First-principles data

non-crystalline InGaZnO4, O atom (bonded to 1 In, 1 Ga and 1 Zn; 3.76 Å from the defect) at an O vacancy (charge +2; the missing O was bonded to 1 Ga and 3 Zn; nearest metals Zn at 2.1 Å, Zn at 2.1 Å, Ga at 2.1 Å, Zn at 2.3 Å and Ga at 3.1 Å)
functional: r2SCAN
remark: not checked against measurements; a learned potential made the glass; without the cell's charged background, about 0.2 eV higher per unit of positive charge; with the core hole its sign may differ
initial-state O 1s binding-energy shift (relative to its element's mean in the defect-free film): -0.32 eV
initial-state O 1s binding-energy shift (relative to the same atom without the defect): -0.04 eV